According to hybrid DFT (HSE06), FrNpS2 [P63/mmc] has a calculated direct band gap of 1.44 eV. According to DFT (r2SCAN), Sr3ScIn4 [P4/mmm] has a hyperbolic bandwidth of 0.00 eV and a ⟨ε_2^inter⟩ (800–2500 nm) of 28.